Ga4Se3S (P63mc) / rVV10 / lowest optical phonon at the zone centre (negative if imaginary) 12.51 cm⁻¹
ordered Ga0.25Sc0.25In0.5N (I4/mmm, #139), 8 GPa / DFT-PBEsol / lowest optical phonon at the zone centre (negative if imaginary) -84.37 cm⁻¹